Computed values

- tetragonal CaMnSb2 (100) (P4/nmm), outermost layer CaMnSb2, subsurface CaMnSb2: r²SCAN+rVV10 surface formation energy 0.89 J/m²
- hexagonal WNiP (10-10) (P-62m), outermost layer W, subsurface P: DFT-r2SCAN surface formation energy 2.15 J/m²
- beta-silver tetraiodomercurate(II), (110) surface plane, outermost layer a half-occupied layer of AgI2, subsurface I: r²SCAN+rVV10 surface formation energy 0.25 J/m²
- orthorhombic Ba4B2ON4 (100) (Cmce), outermost layer Ba, subsurface BN2: DFT-r2SCAN surface formation energy 0.30 J/m²
- orthorhombic La5AuSe4 (105) (Immm), outermost layer La5AuSe4, subsurface La5AuSe4: r²SCAN+rVV10 surface formation energy 0.77 J/m²
- tetragonal Y2SiSe (101) (I4_1/amd), outermost layer YSe, subsurface YSi: DFT-r2SCAN surface formation energy 0.96 J/m²
- C15 HfW2 (Fd-3m), (110) surface, ending in half a plane of W over HfW: DFT-r2SCAN surface formation energy 3.33 J/m²
- rhombohedral GeTe (germanium monotelluride) (R-3m), (0001) surface plane, outermost layer Te, subsurface Ge: r²SCAN+rVV10 surface formation energy 0.15 J/m²
- hexagonal Zr5GeSb3 (10-11) (P6_3/mcm), outermost layer a half-occupied layer of Zr2Ge, subsurface Sb: DFT-r2SCAN surface formation energy 1.35 J/m²
- trigonal Ti6O2N (0001) (P-31m), outermost layer a half-occupied layer of O, subsurface 3 Ti: DFT-r2SCAN surface formation energy 2.06 J/m²
- orthorhombic Tl3PS4 (thallium tetrathiophosphate) (Pnma), (001) surface plane, outermost layer Tl, subsurface S, 2 S (out of PS2), P (out of PS2) and 2 Tl: r²SCAN+rVV10 surface formation energy 0.35 J/m²
- η2-CuAl (010), outermost layer CuAl, subsurface CuAl: DFT-r2SCAN surface formation energy 1.40 J/m²
- rhombohedral SrHf4(AsO4)6 (10-14) (R-3), outermost layer O, subsurface Hf2O2: DFT-r2SCAN surface formation energy 1.02 J/m²
- rhombohedral Fe6Si (0001) (R-3m), outermost layer a half-occupied layer of Si, subsurface Fe: DFT-r2SCAN surface formation energy 2.36 J/m²
- cubic Laves phase PuPt2 (111), outermost layer a half-occupied layer of Pt, subsurface Pu: DFT-r2SCAN surface formation energy 1.66 J/m²
- SbP2O6 (Cmcm), (100) surface, ending in half a plane of Sb over 2 O: DFT-r2SCAN surface formation energy 0.45 J/m²